1. Mg6 N2 Te3 (space group I4/mmm): r2SCAN meta-GGA formation energy per atom -0.9 eV atom⁻¹